Formula & System & Theory & Remark & Shortest bond length Si-Ni [Å] & Longest bond length Si-Ni [Å] & Bond length Si-Si [Å] & Bond length Si-C (to the adsorbate) [Å] \\
\hline
bare NiSi(010), in the setting Pnma, whose b is the shortest axis & surface Si atom (bonded to 4 Ni and Si, and to C of the adsorbate; 0.2 Å above the adsorbate-free surface's top heavy atom) beside reacted AlMe2Cl (split into CH3AlCl (on Ni and Si) and CH3 (on Si)), coverage 0.89 per nm² & r²SCAN+rVV10 & the thin slab distorts; the surface is metastable, as it has a lower form; other products may be lower & 2.28 & 2.47 & 2.49 & 1.89 \\